Calculated properties

## amorphous form of InGaZnO4, Zn atom (bonded to 4 O; 2.94 Å from the defect) at interstitial H (charge -1; as a hydroxyl; nearest metals Zn at 2.3 Å, Ga at 2.3 Å, Ga at 2.5 Å, Ga at 2.6 Å and Zn at 2.9 Å)
HSE06 on r2SCAN geometries results
remark: such values missed their lab check; a learned potential made the glass; it may ionize in a larger cell; metals trap two of the electrons, and in HSE06 such forms are almost never as stable as charge +1
zinc-67 quadrupolar coupling C_Q: 14.7 MHz

## OH-terminated α-cristobalite SiO2(101) bearing 4.9 single Si–OH groups per square nanometer, C atom (in C9H17HfN2O3; bonded to H, 2 C and Hf; one of 5 alike) of the adsorbed product of the step O-Hf(C5H5)(NMe2)2* + O3 → O-Hf(C5H5)(NMe2)(NMeCH2-OOOH)* (earlier: HfCp(NMe2)3 binds at O-H and loses NMe2 as HNMe2), coverage 0.61 × 10¹⁴ cm⁻²
HSE06 ΔSCF on r2SCAN+rVV10 geometries results
remark: not checked against measurements; the product may have lower forms
C 1s core-level shift with respect to C bound to H, 2 C and Hf in gas-phase CpHf(NMe2)3: 0.36 eV